Calculations on Ti$_{5}$V (No. 38) with r2SCAN yield a net magnetization of 0.00 μB/atom.
Calculations on C$_{14}$H$_{12}$CuN$_{2}$O$_{8}$S$_{2}$ (No. 2) with r2SCAN+rVV10 yield a net magnetization of 0.03 μB/atom.
With r2SCAN, we obtain for HfZr14Ti (Amm2) a net magnetization of 0.06 μB/atom.
Calculations on Nb$_{2}$V$_{3}$Fe (No. 194) with r2SCAN yield a net magnetization of 0.14 μB/atom.
With r2SCAN, we obtain for LaNi$_{2}$ (No. 191) a net magnetization of 0.00 μB/atom.
With r2SCAN+U, we obtain for CeEuCr$_{2}$O$_{6}$ (No. 44) a net magnetization of 0.70 μB/atom.
With r2SCAN+U, we obtain for CoCr(PO$_{4}$)$_{2}$ (No. 11) a net magnetization of 0.08 μB/atom.
Calculations on Bi$_{2}$ZnMnO$_{6}$ (No. 99) with r2SCAN+U yield a net magnetization of 0.00 μB/atom.